Simulation summary

C17H9Cl2NO3Zn (space group P-1, #2) by r²SCAN+rVV10 -> main component V_zz of the EFG tensor at N -6.55 ×10²¹ V/m², η of the EFG at N 0.12, abs(C_Q) for N 3.24 MHz, highest NQR transition frequency for N 2.52 MHz, main component V_zz of the EFG tensor at Zn -1.32 ×10²¹ V/m², η of the EFG at Zn 0.91
Al1 Mn1 S7 Y3 (space group P63, #173) by DFT (r2SCAN) -> in-plane (ab) hole effective mass 3.0 m₀, hole eff. mass (c direction) 2.3 m₀
Rb2Sr2NpO6 (space group C2/m) by r²SCAN+U -> magnetic polarization J 0.053 T
Ga1 N1 Zr2 (space group R3m, #160) by DFT (r2SCAN) -> absorptive part ε_2 of the interband dielectric function averaged from 800 to 2500 nm 25